DFT results

a search for hops corrected in HSE06 (with a learned potential, which alone relaxed some or all structures) predicts that CrErF₆ (space group Fm3̄m, #225) (ion: F, by: vacancy, directions: 1) has a migration barrier for F by vacancies along the easiest path, by HSE06 of 0.782 eV.
a search for hops corrected in HSE06 (with a learned potential, which alone relaxed some or all structures) predicts that WLi₂F₆ (space group P3̄1m, #162) (ion: F, by: vacancy, directions: 1) has a migration barrier for F by vacancies along the easiest path, by HSE06 of 0.37 eV.